DFT results

Task: estimate the DFT-PBE result for a (11-20) film of MgAl (about 9 Å thick ({110} on the underlying cubic axes), with In for the outermost Mg).
Answer: average distance from each atom to its closest neighbor 2.873 Å, distance between the outermost atomic planes 7.807 Å and nearest-neighbor distance between a substituted site and the rest of the film 3.026 Å